Calculated properties

Calculations on NaSbTe2 (space group P3m1) with PET-OMat-S (machine-learned potential) (remark: without LO-TO splitting) yield a top zone-centre optical mode of 185 cm⁻¹.